First-principles data

* juangodoyite Na2CuC2O6 (P21/c), Ag substituting for Na, 1 in 8: HSE06 computed gap between filled and empty levels 3.489 eV, net spin moment of the cell 4 μB, largest spin moment on one atom 0.719 μB
* MoRu7 (P-6m2), (11-20) surface, 6.8 Å film: HSE06 (remark: doubtful: it includes the strain energy of another functional's geometry) surface energy 3.53 J/m2
* Ba2Cu3O5 (Cmmm), (100) surface, 4.0 Å film: LDA density of states within about 0.2 eV of the Fermi level 0.651 states/eV per atom
* Cu3AgBr2Cl6 (Cm): optB88-vdW (remark: doubtful: it includes the strain energy of another functional's geometry) energy of mixing from Ag2BrCl3 and Cu2BrCl3 in the Pm structure 7.851 meV/atom
* NPdTi2 (P6_3/mmc), neutral vacant Ti site, 32 atoms/cell: r2SCAN mean outward shift of the defect site's first shell of neighbours 0.065 Å, largest shift of a host atom 0.123 Å
* AlB2-type hafnium diboride, Mo substitutional on Hf, 1/8 substitution: HISS density of states within about 0.4 eV of the Fermi level 0.118 states/eV per atom
* Hf3N3Zr (R3m): BEEF-vdW density of states within about 0.4 eV of the Fermi level 0.442 states/eV per atom
* Ca2N2Rh (I4/mmm), (001) surface plane, 18.4-Å-thick slab: HSEsol (remark: doubtful: it includes the strain energy of another functional's geometry) surface energy 0.90 J/m2
* AlAs5B2Ga2 (R3m), neutral vacant Ga site (site 1 of 2), 30 atoms/cell: HSE06 computed gap between filled and empty levels 0.000 eV
* Hf2NiZnN (P4/nmm): SevenNet-0 (machine-learned potential) volume 13.8 Å³/atom
* BaPtSn3 (I4mm), neutral Pt antisite on the Sn site (9-fold site), supercell size: 25 atoms, reference: pure elements: rev-vdW-DF2 (remark: doubtful: it includes the strain energy of another functional's geometry) formation energy -0.06 eV
* BaCuSr2 (R-3m), (11-20) surface plane, 10.9-Å-thick slab: LDA density of states within about 0.2 eV of the Fermi level 1.264 states/eV per atom